Calculated properties

N [Cmcm], under 4.5 GPa; r²SCAN+D3(BJ); volume 13.9 Å³ per atom
Ca2Nb2SnGe [Cmcm]; SCAN+rVV10; density of states within about 0.4 eV of the Fermi level 0.600 states/eV per atom
Eu4PdCuZn2 [P-6m2]; HSE06+D3(BJ); net moment 3.71 μB per atom
LaIrSbO6 [P312]; PBEsol; density of states within about 0.2 eV of the Fermi level 0.547 states/eV per atom; spin polarisation near the Fermi level -76.81 %; largest spin moment on one atom 0.619 μB
NbSiSe [P4/nmm], (001) biaxial strain, ε = +0.8%; rev-vdW-DF2; volume 18.5 Å³ per atom
Cd5S4Se [I4/m], +2% [001] uniaxial strain; MACE-MPA-0 (machine-learned potential); volume 21.6 Å³ per atom
HfTiCu [Cmmm]; PBEsol; density of states within about 0.2 eV of the Fermi level 0.577 states/eV per atom; shear modulus (Hill average) 58.39 GPa; Young's modulus (Hill average) 152.6 GPa; Poisson's ratio (Hill average) 0.307; longitudinal speed of sound in a polycrystal 4.643 km/s; transverse speed of sound in a polycrystal 2.452 km/s
CaTl2Bi2 [P63/mmc]; LDA; density of states within about 0.2 eV of the Fermi level 0.251 states/eV per atom
GeSn3S5Te3 [P3m1], in the unit cell of ZrSn3S5Te3; rev-vdW-DF2; density of states within about 0.4 eV of the Fermi level 0.422 states/eV per atom
Hf3Co2Ag3 [P-62m]; HSE06; density of states within about 0.2 eV of the Fermi level 0.306 states/eV per atom
CoNi3Ag4 [R3m]; N12; density of states within about 0.2 eV of the Fermi level 1.020 states/eV per atom; spin polarisation near the Fermi level -51.12 %; largest spin moment on one atom 1.630 μB
Ru2Ge3 [C2/c]; r²SCAN; energy of formation -0.21 eV per atom
TiMo2S8 [P-3m1]; HSE06+D3(BJ); computed smallest direct gap 0.696 eV
MgCd4Zn3Te8 [P3m1]; MS-B86bl (remark: doubtful: it includes the strain energy of another functional's geometry); energy of formation -0.48 eV per atom
antiperovskite Sr3SnO, +3% shear deformation between [110] and [001]; SOGGA11-X; computed band gap 1.45 eV
Sc2ZrTiCo4 [P4/mmm]; MACE-MPA-0 (machine-learned potential); lowest optical phonon at the zone centre (negative if imaginary) 107.7 cm⁻¹
AgFe2SbTe4 [Ama2]; LDA (remark: not the ground state); density of states within about 0.4 eV of the Fermi level 1.132 states/eV per atom; spin polarisation near the Fermi level -55.40 %; largest spin moment on one atom 2.883 μB
CoNi5 [Cmmm]; PET-OMat-S (machine-learned potential) (remark: without LO-TO splitting); top optical phonon 283 cm⁻¹
CaAl2Sb [P4/mmm]; LDA; volume 21.3 Å³ per atom
Ti3Cr2C2N3 [R3m]; r²SCAN-L; net moment 0.45 μB per atom
Hf6RhPb2 [P-62m], -1% [0001] uniaxial strain; r²SCAN; mean transverse strain 0.324 %
MgZn3Hg2S2Se4 [Cm]; TM (remark: doubtful: it includes the strain energy of another functional's geometry); energy of formation -0.58 eV per atom
TaC [P63/mmc]; r²SCAN; lattice constant a 3.702 Å; lattice constant c 4.408 Å; density 12.25 g/cm³; mean distance to the nearest neighbour 2.137 Å [observed: TaC (cubic, Fm-3m): density 14.5 g/cm³ (293 K)]
TiMoTaC3 [P3m1], under 4 GPa; PBEsol; density of states within about 0.2 eV of the Fermi level 0.386 states/eV per atom